The reaction Ru(PhEt)(Et-chd) → Ru(PhEt)* + Et-chd* (Ru(PhEt)(Et-chd) = (1-ethyl-1,4-cyclohexadiene)(ethylbenzene)ruthenium) at a full inhibitor layer of acetylacetone (enol) (bound by Hacac → C5H7O2* + ½ H2; 3.4 per nm²) on pristine TiN(100) (surface cell area 1.78 nm²) was studied in r²SCAN+rVV10 (remark: not checked against measurements; a surface atom is drawn up, over an unknown barrier; from a constrained structure, not a true saddle; its electronic state is in doubt), where its transition-state energy (relative to the separated reactants) equals 6.18 eV, its activation barrier (from the adsorbed state) equals 6.88 eV and its shift of the transition-state energy by the inhibitor (inhibited less uninhibited surface, each at its best site) equals 6.08 eV.

the gas-phase protolysis Ni(tmeda)Cl2 + HCOOH → Ni(tmeda)(HCOO)Cl + HCl (tmeda: tetramethylethylenediamine) was studied in transition-state theory with Eckart tunneling on PW6B95-D3(BJ)//ωB97X-D3(BJ) (remark: the same calculation in ωB97M-V missed its lab check on rates), where its log10 of the rate constant in cm³ molecule⁻¹ s⁻¹ (100 °C, high-pressure limit) equals -16.6, its log10 of the rate constant in cm³ molecule⁻¹ s⁻¹ (200 °C, high-pressure limit) equals -16.3, its log10 of the rate constant in cm³ molecule⁻¹ s⁻¹ (300 °C, high-pressure limit) equals -16.1 and its log10 of the rate constant in cm³ molecule⁻¹ s⁻¹ (400 °C, high-pressure limit) equals -15.9.

Within HSE06, a Cu<sub>i</sub> center in zircon-type ZrSiO<sub>4</sub> (remark: a lower state may be missing; the carriers may be the host's own; less sure for a partly filled d or f shell; a charge may not be stable; the host's gap may be too narrow; this method missed its lab check) is found to have a transition level above valence band (+3/+2) of 0.14 eV and a transition level below conduction band (+3/+2) of 6.31 eV.

Within PBE0-D3(BJ), gaseous InCl2(hfac) (hfac: hexafluoroacetylacetonato) is found to have a In-Cl distance (centre to ligand) of 2.294 Å, a In-O distance (centre to ligand) of 2.125 Å, an intrinsic atomic orbital charge on the central In of 1.16 e and a Bader charge on the central In of 1.80 e.

gaseous SnH3(OMe) (name: trihydrido(methoxo)tin) was studied in B2GP-PLYP-D3(BJ)//ωB97X-D3(BJ) (remark: not checked against measurements; the ion is at best metastable), where its adiabatic electron affinity equals -0.07 eV and its anion vertical detachment energy equals 1.51 eV.

Cr on B's site in zinc-blende BP in F-43m (neutral, 3 unpaired electrons, 1e20 defects/cm³) was studied in r²SCAN + T-matrix and Boltzmann transport (remark: this method missed its lab check; leaves out scattering by the defect's spin or reorientation; rough, as its electronic state depends on the k-points), where its lattice thermal conductivity at 300 K (free paths limited by boundaries to 20 nm) equals 24.3 W/(m K), its lattice thermal conductivity at 300 K (free paths limited by boundaries to 100 nm) equals 48.2 W/(m K) and its lattice thermal conductivity at 300 K (free paths limited by boundaries to 1000 nm) equals 68.2 W/(m K).

Zn on Al's site at the top of the slip by 1/6[11-2] on (111) in Al in Fm-3m was studied in RPBE on r²SCAN geometries (remark: not checked against measurements), where its segregation energy (on the site nearest the fault plane, negative if bound) equals -0.009 eV.

the splitting of adsorbed MoO<sub>2</sub> into adsorbed MoO and one O adatom on the Si-terminated (112) face of tetragonal MoSi<sub>2</sub> precovered with oxygen at an areal density of 12.1 atoms/nm² (supercell area of 1.24 nm²) was studied in r²SCAN+rVV10//rev-vdW-DF2 (remark: the same calculation in rev-vdW-DF2 missed its lab check on clean surfaces' barriers; the surface itself rearranges; the layer rearranges into a higher form than its reference, and a lower one may exist; the layer has a lower arrangement that the search missed; may include a further rebuilding of the surface), where its activation barrier from the adsorbed reactant equals 1.09 eV.